{"compound": "single Na atom adsorbed on Pt(111)", "method": "r2SCAN+rVV10", "remark": "the program warned about an electronic state", "nearest Pt neighbor distance in the transition-state geometry of the most favorable hop [angstrom]": 2.84, "hTS of the easiest hop (zero at the clean surface's outermost atom) [angstrom]": 2.46, "Bader charge at the transition state for the most favourable hop [e]": 0.88, "adatom local spin magnetic moment, magnitude, by Hirshfeld analysis at the saddle of the minimum-barrier hop [Bohr magnetons]": 0.00}